[r²SCAN+rVV10] Ta₇Se₁₂ (space group C2/m, no. 12): net moment μ_net of the free-standing layer = 0.57 μB per formula unit, monolayer thickness t (top to bottom atomic plane) = 9.85 angstrom, relaxation strain of the exfoliated layer = 0.0 %, bulk layer spacing d = 13.02 angstrom, minimum interlayer atom–atom distance = 3.73 angstrom